Simulation summary

[HSE06-D3(BJ)//r²SCAN+rVV10] α-cristobalite SiO2(101) with 4.9 single silanols per nm², reaction O-Si(SiCl3)Cl2* + iPrOH → O-Si(SiCl3)Cl(OiPr)* + HCl (co-reactant's ligand exchange; following O-H* + Si2Cl6 → O-Si(SiCl3)Cl2* + HCl; the grafted Si is bonded to one O of the surface; SiCl3 = trichlorosilyl), 1.63 nm² cell: post-reaction slab LUMO (vs. vacuum, any volatile product removed) = -1.23 eV
[r²SCAN+rVV10//rev-vdW-DF2] splitting of adsorbed H2 into 2 hydrogen adatoms on the (211) surface of rhodium precovered with 2.2 ethylcyclopentadienyl ligands per square nanometer, A = 1.78 nm² (remark: the same calculation in rev-vdW-DF2 missed its lab check on clean surfaces' barriers; the layer rearranges into a higher form than its reference, and a lower one may exist; the search may have missed a lower arrangement of the layer; the slab's lower magnetic state isn't used; the top lies below the separated reactants or products): transition-state energy relative to the separately adsorbed products = 1.00 eV, apparent activation barrier, referenced to the gas-phase reactant = -0.20 eV
[HSE06 ΔSCF on r²SCAN geometries] amorphous InGaZnO_x (In/Ga/Zn molar ratio 1/3/6), O atom (neighbours Ga at 1.86 Å (which has 4 O), Zn at 1.97 Å (5 O), Zn at 2.03 Å (4 O), Zn at 2.07 Å (4 O)), sample 6, generated by quenching, no defect introduced (remark: not checked against measurements; a learned potential made the glass): O 1s core-level binding energy shift relative to the O average in the defect-free film = 0.01 eV
[r²SCAN ΔSCF] α-SnO in P4/nmm, F on O's site next to Na on Sn's site, charge 0, atom: O with 3 Sn at 2.14 to 2.16 Å and 1 Na at 2.27 Å, 2.3 Å from the defect (remark: such values missed their lab check): O 1s core-level shift (CLS) referenced to the ideal bulk crystal = -0.32 eV, initial-state contribution to the O 1s core-level shift relative to the perfect crystal = -0.49 eV, core-hole screening component of the oxygen 1s XPS chemical shift vs. the defect-free crystal = 0.17 eV
[RPBE//rev-vdW-DF2] reaction Cu(iPr-amd)* → Cu* + iPr-amd* on Al/Cu-terminated η2-CuAl(001) (axes b < c < a), iPr-amd: N,N'-diisopropylacetamidinate: forward activation barrier from the adsorbed reactant = 0.96 eV, apparent activation barrier, referenced to the gas-phase reactant = -1.69 eV
[DD-PBE0 on HSE06 geometries] monoclinic HfO2 in No. 14, Al-on-Hf substitution neighboring a Ta-on-Hf substitution, spin-1/2 center with charge +1 and roughly C1 symmetry (remark: a lower, rearranged state exists): net spin magnetization summed over all Al sites = -0.01 electrons, net spin magnetization summed over all Hf sites = -0.02 electrons, net spin magnetization summed over all O sites = 1.03 electrons, net spin magnetization summed over all Ta sites = 0.00 electrons
[DFT-r2SCAN] CuAu-I ordered In0.5Ga0.5As, Au-on-Ga substitution, ordered alloy, lowest-energy configuration for each charge state (remark: the spin is unsure; not checked against measurements): defect relaxation volume for q = 0 = 2.9 Å^3, rate of change of formation energy with (001) in-plane biaxial tensile strain at charge 0 = -126 meV/%, change in defect formation energy per % tensile strain, uniaxial stress along tetragonal [100], in charge state 0 = -62 meV/%
[binary-encounter-Bethe (BEB) theory on G0W0 levels//ωB97X-D3(BJ)] gaseous SiMe3(SH), name: trimethyl(sulfanyl)silane (remark: not checked against measurements): ionization rate constant K_iz for Maxwellian electrons at T_e = 2 eV = 4.5e-16 m³/s, ionization rate constant K_iz for Maxwellian electrons at T_e = 3 eV = 3.7e-15 m³/s, ionization rate constant K_iz for Maxwellian electrons at T_e = 5 eV = 2.5e-14 m³/s, ionization rate constant K_iz for Maxwellian electrons at T_e = 10 eV = 1.3e-13 m³/s